Compound; Space group; System; Method; Remark; Magnetic moment [μB per atom]
monoclinic CoLi₇Mn₄O₁₂; C2, no. 5; -; GGA-PBEsol; not the ground state; 0.6
CoNiAl; Cm; +2% biaxial strain in the (001) plane, other dimensions held; LDA; -; 0.2
TiSTe; P-6m2; -; r²SCAN; -; 0.0
monoclinic CoK₄O₃; Cc, no. 9; -; r²SCAN; -; 0.4